DFT results

r2SCAN+rVV10 run on AuRuTe₄(10-1) slab (P2/m, no. 10), top layer Te, then Au finished: workfunction = 5.31 eV